- trigonal C₄HfSi₂Ta in P3m1: PET-OMat-S (machine-learned potential) C44 31.37 GPa, Voigt-Reuss-Hill Poisson ratio ν_VRH 0.335, longitudinal wave speed c_L in a polycrystal 5.958 km s⁻¹, transverse sound velocity v_t of the polycrystalline aggregate 2.966 km s⁻¹, Debye temperature from elastic wave velocities 423.5 K
- V3Cr in P4/mmm: PET-OMat-S (machine-learned potential) Voigt–Reuss–Hill shear modulus 17.78 GPa, polycrystalline Young's modulus (Hill) 51.68 GPa, C11 284.8 GPa, C12 136.9 GPa, C13 137.6 GPa, C33 268.6 GPa
- orthorhombic Au₄GaLa₂Si₃ in C222, Al_Si center (4-fold site), 1/9 substitution: OFR2 DOS within ~0.4 eV of E_F 0.348 states/eV per atom
- (101̄0) trigonal Ag₃LaSb₂ surface in P3̄m1, slab thickness = 12.0 Å: r²SCAN E_surf 0.8 J/m^2
- PuOCl in P4/nmm, (100) surface, 5.9 Å film: GGA-PBEsol max. atomic spin moment m_s 4.325 Bohr magnetons
- monoclinic MoS₂Se₆W₃ in Cm, neutral S_W center (next to 6 Se), 24-atom host supercell: HSE06+D3(BJ) computed widest band gap in the vicinity of the Fermi level 0.402 eV, computed HOMO-LUMO gap 0.000 eV
- tetragonal IrO₆Sc₂ in P4₂/mnm, neutral Fᵢ center, 36-atom simulation cell, with respect to the elemental phases: DFT-LDA (remark: doubtful: it includes the strain energy of another functional's geometry) ΔE_f -1.7 eV
- beta-Ge₂Mo, Mn_Ge center, 1/18 substitution: r²SCAN cell parameter a 3.311 Å, cell length c 8.250 Å, average nearest-neighbor distance at the 10-coordinate dopant site 2.727 Å, change in cell volume per atom 0.218 %
- Sr4IrO6 in R-3c, H substituting for O, 1 in 24: r²SCAN+D3(BJ) net spin magnetization integrated over the cell 3 Bohr magnetons, max. atomic spin moment m_s 0.503 Bohr magnetons
- orthorhombic B₄GaP₅ in Imm2, neutral V_P center (next to 2 B and 2 Ga), 30-atom host supercell: r²SCAN+D3(BJ) net spin magnetization integrated over the cell 1 Bohr magnetons, max. atomic spin moment m_s 0.198 Bohr magnetons
- HfAuN, (010) film, about 10 Å thick (on the ordered crystal's own axes): optB88-vdW computed bandgap energy 0.0 eV
- tetragonal MnS₄Yb₂ in I4₁/amd, P_S center, 1/16 substitution: SCAN+rVV10 (remark: doubtful: it includes the strain energy of another functional's geometry) substitutional energy 3.3 eV
- trigonal Br₂Hg in P3̄m1, atomically thin sheet, 2L: r²SCAN+D3(BJ) cleavage energy E_cl 0.2 J/m^2
- hexagonal N₆NbTa₄V in P6̄, neutral Vac_Ta center (site 2 of 3), 36-atom simulation cell, with respect to the elemental phases: SevenNet-0 (machine-learned potential) ΔE_f 2.9 eV
- RhMnNi2Se8 in C2/m: HSE (remark: not the ground state; doubtful: it includes the strain energy of another functional's geometry) formation energy from the elements -0.4 eV atom⁻¹
- LaSc3Al4O12 in Im-3m: HSE computed bandgap energy 3.1 eV
- (100) tetragonal AgGa₂LaRh surface in P4/nmm, slab thickness = 4.3 Å: HSE computed bandgap energy 0.0 eV
- Sr2Bi2O2S3 in C2/m: HSE crystallographic density D_x 5.814 g/cc, mean NN distance 2.396 Å, cell parameter a 13.15 Å, b 3.975 Å, cell length c 9.569 Å, cell angle beta (conventional cell) 124.5 degrees
- cubic Ni₄UZn in F4̄3m, Ga_Zn center, 1/4 substitution: GGA-PBEsol substitutional energy -0.3 eV
- (010) monoclinic Cl₂FRb surface in Cm, slab thickness = 6.9 Å: HSE E_surf 0.1 J/m^2
- rhombohedral F₆KP in R3̄: HSE (remark: doubtful) computed bandgap energy 9.7 eV
- (100) orthorhombic AlGdO₃ surface, slab thickness = 8.0 Å: GGA-PBEsol E_surf 1.6 J/m^2
- InAlGa2P3As in Pm: GGA-PBEsol conduction-band effective mass 0.10 m0
- CuAl5 in P4/mmm: SCAN+rVV10 DOS within ~0.4 eV of E_F 0.339 states/eV per atom
- monoclinic AlO₅SrV in C2/c, neutral Vac_O center (3-fold site), 32-atom simulation cell, with respect to the elemental phases: r²SCAN+D3(BJ) ΔE_f 4.4 eV
- PdAsO4 in I41md, (110) surface, 9.2 Å film: r²SCAN+D3(BJ)-ATM E_surf 0.5 J/m^2
- (001) tetragonal FePt₂ surface in I4/mmm, slab thickness = 11.3 Å: HSE12s DOS within ~0.2 eV of E_F 0.372 states/eV per atom, spin polarization near the Fermi level -24.62 %, max. atomic spin moment m_s 3.621 Bohr magnetons
- monoclinic Cd₂Cs₂OSe₂ in C2/m: GGA-PBEsol formation energy from the elements -1.0 eV atom⁻¹
- Ni3Ti-type Pt₃Ti, Bi_Ti center (site 2 of 2), 1/12 substitution: r²SCAN+SOC DOS within ~0.4 eV of E_F 0.517 states/eV per atom
- orthorhombic HfSi₈Ti₂Zr in Pmm2, Nb_Zr center, 1/4 substitution: r²SCAN+SOC DOS within ~0.4 eV of E_F 0.278 states/eV per atom
- Ga₂Ni₂Sr, (001)-oriented film, roughly 9 angstroms thick, using the ordered phase's crystallographic axes, outermost nickel atoms replaced by gold: SG4 computed bandgap energy 0.0 eV
- (101̄0) trigonal AgPd₂Sn₂ surface in P3̄m1, slab thickness = 7.8 Å: r²SCAN E_surf 1.2 J/m^2